Relaxed structures from a DFT study of Mg on Si's site at the C core of the basal 30° Shockley partial in SiC (P63mc)

They can include metastable forms and reference structures, such as a clean host or a free molecule. Learned potentials proposed many of the starting structures, and made any amorphous part.

The defect in the dipole's cell (C448MgSi447, net moment 2 μB), relaxed in r2SCAN:
896
Lattice="19.1785 -20.1684 -0.681 18.2296 20.1684 0.7312 0 0 12.3107" pbc="T T T"
Si 11.865 0.276 0.046
Si 20.816 -2.199 0.133
C 15.392 -0.33 0.085
C 17.27 -17.957 0.193
Si 20.837 -17.329 0.199
C 20.896 -5.352 0.243
Si 19.104 -4.728 0.229
C 19.051 -2.833 0.158
C 24.431 -2.799 0.185
Si 15.49 -2.22 0.191
Si 26.207 -2.136 0.197
C 15.553 -15.435 0.287
C 20.888 -15.438 0.253
Si 19.114 -14.808 0.263
C 19.141 -12.912 0.293
C 24.502 -12.913 0.32
Si 15.586 -12.289 0.325
Si 20.925 -12.285 0.295
C 15.593 -10.404 0.325
C 20.932 -10.394 0.306
Si 17.37 -9.772 0.303
Si 22.714 -9.759 0.326
C 17.362 -7.879 0.285
C 22.705 -7.857 0.319
Si 15.582 -7.261 0.298
Si 20.918 -7.242 0.285
C 15.561 -5.376 0.27
Si 13.781 -4.757 0.309
Si 24.472 -4.694 0.279
C 13.74 -2.863 0.272
Si 10.244 -2.324 0.33
C 13.806 -12.904 0.364
C 10.258 -10.394 0.425
C 26.289 -10.395 0.388
Si 12.037 -9.777 0.375
C 12.034 -7.895 0.354
Si 10.254 -7.291 0.414
Si 26.284 -7.208 0.394
C 10.25 -5.418 0.417
C 26.28 -5.296 0.36
Si 28.072 -9.762 0.454
C 28.067 -7.851 0.479
Si 8.478 -4.798 0.494
Si 29.894 -4.697 0.544
C 8.484 -2.922 0.533
C 31.672 -5.349 0.597
C 29.939 -2.8 0.604
Si 8.656 0.281 0.624
C 3.208 -2.861 0.663
Si 4.985 -2.249 0.658
Si 31.752 -2.191 0.69
C 31.878 -0.297 0.837
Si 3.299 0.321 0.791
Si 35.418 0.321 0.837
C 4.981 -0.407 0.945
Si 30.141 0.344 0.91
C 3.429 2.208 0.882
C 8.855 2.135 1.002
C 30.202 2.242 1.026
Si 7.055 2.84 0.955
Si 33.74 2.845 0.962
C 7.107 4.731 1.028
Si 5.308 5.353 0.973
Si 7.114 7.87 1.048
Si 28.48 2.971 1.142
Si 10.699 5.304 1.128
Si 32.018 5.374 1.07
C 10.691 7.218 1.128
C 28.491 4.826 1.163
Si 26.71 5.418 1.24
C 26.709 7.295 1.231
Si 12.473 7.856 1.208
Si 28.488 7.902 1.171
C 12.465 9.757 1.218
Si 24.926 10.394 1.225
C 24.928 12.275 1.22
Si 12.472 12.925 1.249
C 24.998 2.252 1.315
C 12.499 4.687 1.261
C 23.182 4.751 1.322
Si 16.078 5.35 1.328
Si 21.404 5.37 1.342
C 16.052 7.245 1.284
C 21.384 7.262 1.309
Si 17.828 7.874 1.304
Si 23.154 7.893 1.283
C 17.817 9.763 1.292
C 23.149 9.772 1.264
Si 14.249 10.391 1.262
Si 19.596 10.394 1.291
C 14.253 12.291 1.282
C 19.601 12.287 1.298
Si 17.826 12.912 1.307
Si 23.157 12.901 1.266
C 17.85 14.801 1.338
C 23.172 14.785 1.296
Si 16.079 15.437 1.338
Si 21.403 15.418 1.332
Si 25.072 0.352 1.437
C 14.341 2.191 1.423
C 19.706 2.215 1.428
Si 12.526 2.791 1.356
Si 17.918 2.836 1.427
Si 23.223 2.863 1.372
C 17.866 4.725 1.359
C 16.13 17.333 1.4
Si 17.919 17.961 1.416
C 23.341 -0.297 1.526
Si 19.806 0.32 1.534
C 17.999 19.857 1.494
C 18.058 -0.322 1.574
Si 14.451 0.3 1.598
C 19.929 -17.957 1.724
Si 18.166 -17.327 1.742
C 16.392 -2.846 1.73
C 21.729 -2.822 1.695
Si 18.149 -2.21 1.685
Si 23.5 -2.181 1.689
C 12.657 -0.35 1.69
C 18.215 -15.438 1.796
Si 16.447 -14.805 1.825
Si 21.794 -14.812 1.801
C 21.82 -12.912 1.831
Si 18.252 -12.289 1.836
C 18.26 -10.401 1.841
Si 20.039 -9.766 1.841
C 14.695 -7.881 1.846
C 20.03 -7.87 1.826
Si 18.247 -7.252 1.817
C 18.224 -5.364 1.78
C 23.581 -5.332 1.82
Si 16.441 -4.739 1.791
Si 21.781 -4.717 1.776
C 27.206 -2.72 1.816
Si 12.826 -2.234 1.803
C 16.471 -12.913 1.856
Si 12.925 -12.277 1.914
Si 23.607 -12.287 1.856
C 12.928 -10.399 1.905
C 23.61 -10.39 1.873
Si 14.703 -9.772 1.867
Si 25.394 -9.754 1.917
C 25.387 -7.843 1.922
Si 12.913 -7.268 1.881
Si 23.597 -7.227 1.863
C 12.893 -5.381 1.864
Si 11.113 -4.761 1.939
Si 27.19 -4.652 1.905
C 11.065 -2.833 1.944
Si 9.365 -9.779 1.973
C 9.363 -7.904 1.959
Si 7.589 -7.285 2.019
Si 28.965 -7.221 2.035
C 7.598 -5.412 2.042
C 28.975 -5.315 2.052
Si 5.839 -4.765 2.103
Si 7.663 -2.264 2.111
Si 29.05 -2.158 2.144
Si 32.58 -4.722 2.16
C 5.881 -2.875 2.165
C 32.63 -2.825 2.228
Si 2.341 -2.214 2.214
C 7.827 -0.365 2.202
Si 34.429 -2.201 2.266
C 2.395 -0.316 2.308
Si 0.65 0.322 2.32
Si 6.04 0.308 2.301
Si 27.634 0.55 2.348
C 34.518 -0.306 2.365
Si 32.76 0.329 2.402
Si 4.348 2.825 2.44
C 29.273 -0.293 2.455
C 6.134 2.191 2.462
C 32.845 2.219 2.497
C 4.398 4.719 2.494
Si 9.786 2.74 2.628
Si 31.093 2.861 2.567
C 9.796 4.657 2.635
C 31.126 4.75 2.615
Si 8.009 5.335 2.576
C 8.013 7.242 2.597
C 27.62 2.368 2.705
Si 29.371 5.417 2.694
C 29.377 7.294 2.703
Si 9.796 7.86 2.659
C 9.789 9.763 2.683
Si 11.571 10.397 2.747
Si 25.851 2.917 2.825
C 25.828 4.79 2.798
Si 13.397 5.332 2.802
Si 24.054 5.395 2.844
C 13.376 7.233 2.763
C 24.043 7.279 2.82
Si 15.155 7.866 2.812
Si 20.494 7.881 2.845
Si 25.818 7.9 2.776
C 15.144 9.759 2.807
C 20.485 9.767 2.829
C 25.816 9.773 2.757
Si 16.925 10.393 2.829
Si 22.261 10.397 2.807
C 11.57 12.304 2.773
C 16.931 12.289 2.841
C 22.266 12.285 2.808
Si 15.152 12.915 2.83
Si 20.493 12.909 2.837
C 11.61 2.14 2.899
C 22.356 2.229 2.93
C 15.192 4.714 2.868
C 20.527 4.734 2.893
Si 18.746 5.359 2.89
C 18.721 7.253 2.85
C 15.177 14.807 2.862
C 20.513 14.795 2.868
Si 18.746 15.432 2.886
C 18.79 17.326 2.945
C 26.053 -0.247 2.99
Si 22.445 0.335 3.046
C 17.038 2.205 2.975
Si 15.24 2.825 2.95
Si 20.577 2.846 2.952
C 15.402 -0.334 3.129
C 20.698 -0.311 3.092
Si 17.149 0.31 3.087
C 19.049 -2.834 3.238
Si 20.814 -2.199 3.213
C 17.269 -17.956 3.271
Si 20.836 -17.332 3.276
C 20.889 -15.441 3.33
Si 19.115 -14.809 3.34
C 15.562 -5.376 3.344
C 20.895 -5.352 3.322
Si 19.104 -4.728 3.308
C 13.741 -2.867 3.328
C 24.447 -2.786 3.262
Si 15.491 -2.223 3.256
Si 26.235 -2.117 3.281
Si 11.793 0.258 3.294
C 15.553 -15.434 3.364
C 13.807 -12.904 3.442
C 19.142 -12.913 3.37
C 24.501 -12.918 3.397
Si 15.586 -12.289 3.402
Si 20.927 -12.288 3.372
C 15.593 -10.404 3.4
C 20.932 -10.396 3.382
Si 17.37 -9.772 3.38
Si 22.714 -9.76 3.405
C 12.033 -7.894 3.432
C 17.362 -7.879 3.361
C 22.705 -7.859 3.397
Si 15.583 -7.262 3.375
Si 20.917 -7.243 3.363
C 26.282 -5.296 3.436
Si 13.782 -4.759 3.381
Si 24.478 -4.688 3.356
C 10.257 -10.392 3.504
C 26.288 -10.395 3.467
Si 12.037 -9.777 3.451
Si 28.071 -9.762 3.531
Si 10.253 -7.29 3.483
Si 26.285 -7.208 3.471
C 10.248 -5.419 3.488
C 28.067 -7.851 3.556
Si 8.476 -4.795 3.58
Si 29.893 -4.698 3.627
C 8.474 -2.92 3.639
Si 10.229 -2.317 3.592
C 31.671 -5.349 3.675
C 3.219 -2.847 3.733
C 29.934 -2.802 3.694
Si 4.999 -2.226 3.713
Si 31.746 -2.187 3.775
C 5.08 -0.328 3.802
Si 3.324 0.313 3.839
Si 8.6 0.268 3.846
C 31.858 -0.293 3.933
Si 35.416 0.322 3.917
Si 30.101 0.352 4.005
C 3.429 2.203 3.956
Si 7.042 2.815 4.037
Si 33.739 2.846 4.04
C 8.818 2.144 4.092
C 30.205 2.24 4.11
C 7.088 4.706 4.087
Si 5.303 5.348 4.05
Si 32.019 5.374 4.147
Si 7.113 7.87 4.126
C 10.221 -0.507 4.156
Si 28.474 2.927 4.229
C 28.486 4.802 4.245
Si 10.704 5.304 4.203
C 10.693 7.218 4.205
Si 28.488 7.904 4.25
C 12.506 4.691 4.333
Si 26.713 5.413 4.318
C 26.71 7.292 4.308
Si 12.475 7.856 4.286
C 12.466 9.756 4.295
C 23.149 9.772 4.341
Si 14.249 10.391 4.34
Si 24.926 10.394 4.303
C 24.928 12.275 4.297
Si 12.472 12.925 4.327
Si 23.157 12.901 4.342
C 24.998 2.261 4.39
Si 12.54 2.799 4.427
Si 23.224 2.865 4.447
C 17.865 4.724 4.437
C 23.182 4.752 4.399
Si 16.077 5.348 4.406
Si 21.405 5.371 4.419
C 16.052 7.245 4.362
C 21.384 7.262 4.386
Si 17.828 7.874 4.382
Si 23.154 7.893 4.36
C 17.817 9.763 4.37
Si 19.596 10.395 4.369
C 14.253 12.291 4.36
C 19.601 12.288 4.376
Si 17.826 12.912 4.385
C 17.85 14.802 4.416
C 23.172 14.784 4.369
Si 16.079 15.437 4.416
Si 21.408 15.427 4.408
Si 25.112 0.369 4.498
C 14.359 2.192 4.495
C 19.704 2.214 4.507
Si 17.916 2.834 4.505
C 16.129 17.332 4.477
Si 17.918 17.962 4.495
C 23.362 -0.289 4.587
Si 19.796 0.319 4.614
C 17.994 19.858 4.578
C 12.849 -0.366 4.747
C 18.04 -0.32 4.654
Si 14.538 0.298 4.661
C 19.934 -17.961 4.802
Si 18.168 -17.33 4.82
C 16.382 -2.843 4.809
C 21.733 -2.819 4.77
Si 18.142 -2.209 4.763
Si 23.505 -2.173 4.762
C 18.217 -15.44 4.874
Si 16.447 -14.806 4.903
Si 21.792 -14.811 4.881
C 16.471 -12.912 4.933
C 21.819 -12.912 4.91
Si 18.253 -12.29 4.914
Si 23.607 -12.291 4.934
C 18.259 -10.401 4.919
Si 14.708 -9.778 4.944
Si 20.038 -9.767 4.918
C 14.706 -7.894 4.924
C 20.029 -7.871 4.904
Si 18.246 -7.252 4.895
Si 23.597 -7.227 4.939
C 12.928 -5.42 4.941
C 18.221 -5.364 4.858
C 23.582 -5.332 4.894
Si 16.436 -4.738 4.869
Si 21.783 -4.715 4.852
C 27.197 -2.729 4.898
Si 12.874 -2.261 4.877
Si 12.925 -12.276 4.99
C 12.929 -10.398 4.983
C 23.61 -10.393 4.951
Si 25.393 -9.753 4.995
C 9.365 -7.895 5.037
C 25.387 -7.842 5
Si 12.931 -7.288 4.959
Si 11.154 -4.84 5.013
Si 27.188 -4.656 4.983
C 11.168 -3.01 5.014
Si 9.366 -9.775 5.051
Si 7.588 -7.284 5.097
Si 28.965 -7.222 5.113
C 7.589 -5.411 5.119
C 28.972 -5.319 5.131
Si 5.827 -4.763 5.177
Si 32.581 -4.723 5.237
C 5.843 -2.877 5.234
Si 7.601 -2.254 5.192
Si 29.021 -2.147 5.223
C 32.634 -2.828 5.303
Si 2.352 -2.212 5.291
Si 34.43 -2.201 5.343
C 7.618 -0.358 5.29
C 2.432 -0.316 5.37
C 34.521 -0.307 5.441
Si 0.67 0.317 5.395
Si 5.936 0.311 5.366
C 29.161 -0.262 5.516
Si 32.77 0.331 5.471
C 6.107 2.193 5.536
Si 4.336 2.832 5.52
C 32.848 2.221 5.574
Si 31.096 2.863 5.641
C 4.391 4.722 5.572
Si 8.005 5.316 5.646
Si 9.803 2.746 5.692
C 9.8 4.658 5.708
C 31.127 4.751 5.692
C 8.01 7.229 5.669
Si 9.794 7.854 5.735
C 27.591 2.372 5.779
Si 29.372 5.419 5.763
C 13.376 7.231 5.841
C 29.378 7.295 5.777
C 9.788 9.76 5.76
C 25.817 9.775 5.834
Si 11.57 10.395 5.825
C 10.248 -0.516 5.894
Si 25.837 2.927 5.9
C 15.191 4.713 5.949
C 25.822 4.796 5.877
Si 13.396 5.328 5.882
Si 24.051 5.398 5.922
C 18.721 7.253 5.928
C 24.042 7.281 5.897
Si 15.155 7.866 5.89
Si 20.494 7.881 5.923
Si 25.818 7.901 5.853
C 15.144 9.759 5.885
C 20.486 9.766 5.906
Si 16.925 10.392 5.906
Si 22.261 10.397 5.885
C 11.569 12.303 5.851
C 16.93 12.289 5.919
C 22.266 12.285 5.884
Si 15.152 12.914 5.908
Si 20.494 12.911 5.914
C 15.177 14.806 5.939
C 20.516 14.798 5.944
C 25.946 -0.284 6.047
C 11.641 2.156 5.957
C 22.36 2.229 6.007
Si 15.238 2.824 6.031
Si 20.578 2.846 6.029
C 20.528 4.734 5.97
Si 18.746 5.359 5.967
Si 18.748 15.434 5.963
C 18.795 17.329 6.021
Si 22.456 0.335 6.114
Si 27.589 0.554 6.142
C 17.036 2.206 6.057
C 15.396 -0.33 6.24
C 20.706 -0.311 6.165
Si 11.871 0.267 6.198
Si 17.146 0.311 6.186
C 17.27 -17.957 6.35
C 19.05 -2.833 6.313
C 24.431 -2.799 6.341
Si 15.491 -2.219 6.346
Si 20.816 -2.199 6.288
Si 20.838 -17.334 6.357
C 15.553 -15.435 6.442
C 20.89 -15.443 6.409
Si 19.116 -14.81 6.418
C 19.142 -12.914 6.448
C 17.362 -7.879 6.44
Si 20.918 -7.243 6.44
C 15.562 -5.376 6.425
C 20.896 -5.352 6.398
Si 19.104 -4.728 6.384
Si 24.472 -4.694 6.434
C 13.742 -2.864 6.427
Si 26.207 -2.136 6.353
C 13.806 -12.904 6.519
C 24.503 -12.923 6.474
Si 15.586 -12.289 6.481
Si 20.927 -12.289 6.45
C 15.593 -10.404 6.48
C 20.932 -10.397 6.46
C 26.287 -10.396 6.542
Si 12.037 -9.777 6.53
Si 17.369 -9.772 6.458
Si 22.714 -9.76 6.482
C 12.034 -7.895 6.51
C 22.705 -7.858 6.474
Si 15.583 -7.262 6.453
Si 26.284 -7.208 6.549
C 26.28 -5.296 6.515
Si 13.782 -4.757 6.464
Si 10.25 -2.321 6.485
C 10.258 -10.394 6.58
Si 28.071 -9.763 6.609
C 28.066 -7.851 6.634
Si 10.254 -7.29 6.569
C 10.25 -5.418 6.571
Si 8.479 -4.792 6.644
Si 29.894 -4.697 6.699
C 8.488 -2.912 6.681
Si 8.671 0.248 6.74
C 31.672 -5.349 6.752
C 3.217 -2.851 6.816
C 29.938 -2.8 6.759
Si 4.997 -2.229 6.795
Si 31.752 -2.191 6.845
C 5.071 -0.334 6.871
Si 3.323 0.308 6.933
C 31.878 -0.297 6.993
Si 35.416 0.321 6.992
C 3.429 2.199 7.038
Si 30.141 0.344 7.066
C 8.852 2.116 7.149
Si 7.053 2.789 7.111
Si 33.74 2.845 7.118
Si 5.306 5.34 7.128
C 30.202 2.242 7.181
C 7.094 4.689 7.16
Si 32.018 5.374 7.225
Si 7.113 7.868 7.2
Si 28.48 2.971 7.298
C 28.491 4.826 7.318
Si 10.702 5.303 7.281
C 10.693 7.217 7.283
Si 28.489 7.902 7.327
C 12.501 4.687 7.415
Si 26.71 5.418 7.395
C 16.053 7.245 7.44
C 26.709 7.295 7.386
Si 12.474 7.856 7.363
Si 23.154 7.893 7.439
C 12.465 9.756 7.373
C 17.817 9.763 7.447
C 23.149 9.772 7.419
Si 14.249 10.391 7.418
Si 19.596 10.395 7.446
Si 24.926 10.393 7.38
C 14.253 12.291 7.437
C 24.928 12.273 7.374
Si 12.472 12.925 7.404
Si 23.156 12.9 7.42
C 23.171 14.78 7.447
C 24.998 2.252 7.471
Si 12.528 2.789 7.509
Si 23.223 2.863 7.527
C 17.866 4.725 7.514
C 23.182 4.751 7.477
Si 16.078 5.35 7.484
Si 21.404 5.37 7.498
C 21.384 7.261 7.464
Si 17.828 7.874 7.46
C 19.601 12.287 7.451
Si 17.826 12.912 7.462
C 17.85 14.802 7.492
Si 16.079 15.437 7.493
Si 21.408 15.425 7.488
Si 25.072 0.352 7.593
C 14.343 2.19 7.577
C 19.706 2.215 7.583
Si 17.918 2.836 7.582
C 16.128 17.332 7.554
Si 17.918 17.962 7.57
C 17.993 19.858 7.648
C 18.058 -0.322 7.73
C 23.341 -0.297 7.682
Si 19.806 0.32 7.69
Si 18.149 -2.21 7.841
Si 23.5 -2.181 7.845
C 12.668 -0.352 7.843
Si 14.455 0.299 7.752
C 19.935 -17.96 7.882
Si 18.17 -17.329 7.898
C 18.224 -5.364 7.935
Si 16.441 -4.739 7.947
Si 21.781 -4.717 7.931
C 16.392 -2.846 7.886
C 21.728 -2.821 7.85
C 18.217 -15.44 7.951
Si 16.448 -14.806 7.981
Si 21.797 -14.816 7.958
C 16.472 -12.913 8.011
C 21.82 -12.915 7.987
Si 18.253 -12.291 7.991
Si 23.607 -12.29 8.01
C 18.26 -10.402 7.996
C 23.61 -10.392 8.027
Si 14.703 -9.773 8.022
Si 20.039 -9.766 7.995
C 14.695 -7.882 8.001
C 20.03 -7.87 7.981
Si 12.914 -7.269 8.037
Si 18.247 -7.252 7.972
Si 23.597 -7.227 8.018
C 12.895 -5.381 8.019
C 23.581 -5.332 7.975
C 27.206 -2.72 7.972
Si 12.829 -2.235 7.958
Si 12.925 -12.277 8.069
C 12.928 -10.399 8.061
Si 9.365 -9.78 8.128
Si 25.393 -9.755 8.072
C 9.364 -7.905 8.114
C 25.387 -7.843 8.077
Si 11.114 -4.763 8.093
Si 27.19 -4.652 8.06
C 11.068 -2.837 8.098
Si 7.59 -7.287 8.172
Si 28.965 -7.221 8.191
C 7.6 -5.415 8.192
C 28.975 -5.315 8.207
Si 5.84 -4.768 8.247
Si 32.58 -4.722 8.315
C 5.882 -2.888 8.295
Si 7.662 -2.27 8.261
Si 29.051 -2.158 8.3
C 7.826 -0.375 8.331
C 32.63 -2.825 8.383
Si 2.341 -2.215 8.367
Si 34.43 -2.202 8.421
C 2.397 -0.32 8.438
Si 6.019 0.273 8.413
C 34.519 -0.306 8.522
Si 0.657 0.318 8.469
Si 27.634 0.55 8.503
C 29.273 -0.293 8.61
Si 32.761 0.329 8.558
C 6.132 2.168 8.619
Si 4.353 2.815 8.598
C 32.845 2.219 8.652
Si 31.093 2.861 8.722
C 4.399 4.713 8.651
Si 8.006 5.325 8.718
C 8.012 7.235 8.741
Si 9.786 2.737 8.776
C 9.796 4.654 8.784
C 31.126 4.749 8.77
Si 29.371 5.417 8.85
Si 9.795 7.857 8.811
C 9.789 9.762 8.837
C 27.619 2.368 8.861
C 13.376 7.233 8.918
C 29.377 7.294 8.858
Si 25.818 7.9 8.931
C 25.816 9.773 8.912
Si 11.57 10.396 8.903
C 11.57 12.303 8.928
Si 25.851 2.917 8.98
C 15.192 4.714 9.024
C 20.527 4.734 9.049
C 25.828 4.79 8.953
Si 13.397 5.331 8.957
Si 18.746 5.359 9.045
Si 24.054 5.395 9
C 18.721 7.253 9.006
C 24.043 7.279 8.975
Si 15.155 7.866 8.967
Si 20.493 7.881 9.001
C 15.144 9.759 8.962
C 20.485 9.766 8.983
Si 16.925 10.393 8.984
Si 22.261 10.397 8.963
C 16.931 12.289 8.996
C 22.266 12.284 8.963
Si 15.152 12.915 8.985
Si 20.493 12.907 8.99
C 15.177 14.807 9.017
C 20.512 14.791 9.019
Si 18.746 15.431 9.04
C 26.053 -0.247 9.146
C 11.612 2.14 9.05
C 17.038 2.205 9.131
C 22.356 2.229 9.086
Si 15.24 2.824 9.105
Si 20.577 2.846 9.108
C 18.789 17.325 9.097
C 20.698 -0.311 9.248
Si 17.149 0.31 9.244
Si 22.445 0.335 9.202
C 15.401 -0.334 9.287
C 17.271 -17.958 9.427
Si 20.85 -17.339 9.435
C 19.049 -2.833 9.394
C 24.447 -2.786 9.417
Si 15.491 -2.223 9.412
Si 20.814 -2.199 9.368
Si 26.235 -2.117 9.436
Si 11.803 0.26 9.437
C 15.554 -15.435 9.519
C 20.892 -15.445 9.487
Si 19.117 -14.811 9.495
C 19.142 -12.914 9.525
Si 20.926 -12.286 9.526
C 20.932 -10.395 9.537
Si 17.37 -9.772 9.535
C 17.362 -7.879 9.516
Si 15.583 -7.262 9.531
Si 20.917 -7.243 9.518
C 15.562 -5.376 9.5
C 20.895 -5.352 9.477
Si 13.782 -4.759 9.537
Si 19.104 -4.728 9.463
Si 24.478 -4.688 9.511
C 13.741 -2.867 9.485
C 13.807 -12.905 9.597
C 24.501 -12.914 9.551
Si 15.586 -12.289 9.557
C 15.593 -10.404 9.555
C 26.288 -10.396 9.62
Si 12.038 -9.777 9.606
Si 22.714 -9.76 9.559
C 12.034 -7.895 9.587
C 22.705 -7.859 9.552
Si 10.254 -7.293 9.637
Si 26.285 -7.208 9.626
C 10.249 -5.422 9.642
C 26.282 -5.296 9.591
C 10.257 -10.393 9.659
Si 28.071 -9.763 9.686
C 28.067 -7.851 9.711
Si 8.476 -4.804 9.729
Si 10.229 -2.323 9.74
C 31.672 -5.349 9.83
Si 29.893 -4.698 9.782
C 8.475 -2.933 9.786
C 29.935 -2.802 9.849
Si 4.98 -2.25 9.829
C 5.009 -0.429 9.771
C 3.204 -2.872 9.886
Si 31.747 -2.187 9.93
Si 3.337 0.294 9.976
Si 8.61 0.279 9.951
C 31.859 -0.293 10.089
Si 35.421 0.32 10.072
C 3.448 2.192 10.119
Si 30.101 0.352 10.161
C 8.82 2.147 10.241
Si 7.042 2.826 10.208
Si 33.741 2.845 10.195
C 7.095 4.725 10.229
Si 5.304 5.352 10.206
C 10.229 -0.508 10.277
C 30.205 2.24 10.265
Si 32.02 5.373 10.302
Si 7.113 7.868 10.277
Si 28.474 2.927 10.384
C 28.487 4.802 10.4
Si 10.701 5.303 10.356
C 10.691 7.218 10.359
Si 12.474 7.855 10.441
Si 28.488 7.904 10.405
C 24.998 2.261 10.545
C 12.504 4.691 10.487
Si 26.713 5.413 10.474
C 16.052 7.244 10.518
C 21.384 7.262 10.542
C 26.71 7.292 10.464
Si 17.827 7.874 10.538
Si 23.154 7.893 10.516
C 12.465 9.756 10.451
C 17.817 9.763 10.525
C 23.149 9.772 10.496
Si 14.249 10.391 10.495
Si 19.596 10.394 10.524
Si 24.926 10.394 10.457
C 14.253 12.291 10.515
C 19.602 12.286 10.53
C 24.929 12.275 10.451
Si 12.472 12.925 10.482
Si 17.826 12.912 10.54
Si 23.158 12.901 10.497
C 23.172 14.784 10.521
Si 12.539 2.8 10.581
Si 23.224 2.865 10.602
C 17.864 4.724 10.592
C 23.182 4.752 10.554
Si 16.076 5.348 10.562
Si 21.405 5.371 10.575
C 17.851 14.801 10.571
Si 16.08 15.437 10.571
Si 21.401 15.416 10.562
C 16.13 17.332 10.632
Si 17.92 17.961 10.648
C 23.362 -0.289 10.742
Si 25.112 0.369 10.653
C 14.358 2.192 10.65
C 19.703 2.214 10.662
Si 17.915 2.835 10.661
C 18 19.856 10.73
C 18.04 -0.32 10.81
Si 14.534 0.299 10.818
Si 19.796 0.319 10.769
C 21.733 -2.819 10.925
Si 18.142 -2.209 10.919
Si 23.505 -2.173 10.917
C 12.839 -0.366 10.906
C 19.938 -17.963 10.957
Si 18.171 -17.331 10.974
C 18.218 -15.441 11.029
Si 21.788 -14.8 11.036
Si 18.246 -7.252 11.05
C 18.221 -5.363 11.013
C 23.582 -5.332 11.05
Si 16.435 -4.738 11.025
Si 21.783 -4.715 11.007
C 16.381 -2.843 10.965
Si 12.871 -2.263 11.033
Si 16.448 -14.806 11.058
C 16.471 -12.913 11.088
C 21.814 -12.904 11.065
Si 12.925 -12.276 11.146
Si 18.253 -12.29 11.069
Si 23.606 -12.287 11.088
C 12.929 -10.398 11.138
C 18.26 -10.401 11.074
C 23.61 -10.39 11.105
Si 14.708 -9.778 11.1
Si 20.038 -9.766 11.073
Si 25.394 -9.754 11.15
C 14.706 -7.894 11.079
C 20.029 -7.87 11.059
Si 12.93 -7.288 11.114
Si 23.597 -7.227 11.094
C 12.927 -5.42 11.097
Si 27.188 -4.656 11.138
C 27.197 -2.729 11.053
Si 9.366 -9.775 11.206
C 9.365 -7.895 11.193
C 25.388 -7.842 11.155
Si 11.153 -4.841 11.168
C 11.164 -3.01 11.169
Si 7.587 -7.285 11.252
Si 28.965 -7.222 11.268
C 7.588 -5.411 11.275
C 28.973 -5.319 11.286
Si 5.824 -4.764 11.332
Si 7.605 -2.287 11.34
Si 32.582 -4.723 11.392
C 5.833 -2.867 11.385
Si 2.353 -2.22 11.443
Si 29.021 -2.147 11.379
C 7.782 -0.432 11.438
C 32.635 -2.828 11.459
Si 34.432 -2.202 11.498
C 2.441 -0.323 11.524
Si 0.676 0.315 11.548
Mg 5.863 0.342 11.494
C 34.525 -0.307 11.596
Si 32.772 0.331 11.627
C 29.161 -0.262 11.671
C 32.849 2.22 11.729
C 6.142 2.375 11.739
Si 4.363 2.854 11.685
C 4.38 4.748 11.73
Si 9.802 2.749 11.845
Si 31.097 2.863 11.796
C 31.128 4.751 11.847
Si 8.004 5.327 11.801
C 8.011 7.236 11.823
C 27.591 2.372 11.934
C 9.799 4.66 11.863
Si 29.372 5.419 11.919
C 29.378 7.295 11.932
Si 9.795 7.857 11.89
C 9.789 9.762 11.915
C 10.236 -0.519 12.047
C 25.822 4.796 12.032
Si 13.394 5.328 12.038
C 13.374 7.231 11.997
Si 15.154 7.865 12.045
Si 25.818 7.901 12.008
C 15.143 9.758 12.04
C 25.816 9.775 11.989
Si 11.57 10.396 11.98
Si 22.262 10.397 12.04
C 11.57 12.303 12.006
C 22.267 12.285 12.041
C 11.64 2.159 12.112
Si 25.837 2.927 12.055
C 15.19 4.713 12.104
C 20.528 4.734 12.126
Si 18.746 5.359 12.123
Si 24.051 5.398 12.077
C 18.721 7.253 12.083
C 24.042 7.282 12.053
Si 20.494 7.881 12.078
C 20.486 9.767 12.061
Si 16.925 10.392 12.061
C 16.931 12.288 12.074
Si 15.152 12.914 12.063
Si 20.493 12.906 12.07
C 15.178 14.806 12.094
C 20.513 14.789 12.1
Si 18.747 15.431 12.119
C 25.946 -0.284 12.202
C 17.035 2.206 12.213
C 22.359 2.229 12.162
Si 15.236 2.824 12.187
Si 20.578 2.846 12.185
C 18.795 17.327 12.177
C 20.706 -0.311 12.321
Si 17.144 0.311 12.341
Si 22.456 0.335 12.269
Si 27.589 0.554 12.297
